unpassivated silicon (100) in the p(2×2) tilted-dimer structure, surface Si atom (bonded to 3 Si, and to N of the adsorbate; 0.4 Å below the adsorbate-free surface's top heavy atom) beside the adsorbed product of the step Hf(NEtMe)4 → Hf(NEtMe)3* + NEtMe*, coverage 0.85 per nm² / r²SCAN ΔSCF on r²SCAN+rVV10 geometries (remark: its lab check passed, but had no case like this; the product may have lower forms) / Si 2p3/2 core-electron binding energy (CEBE) from the adsorbate-free substrate's vacuum level on a scale anchored to one measured line: 104.93 eV / silicon 2p3/2 core-electron binding energy shift (ΔCEBE) from the same level in the substrate: 0.69 eV / Si 2p3/2 initial-state shift vs. the substrate line: 0.56 eV / screening component of the substrate-referenced silicon 2p3/2 binding-energy shift: 0.13 eV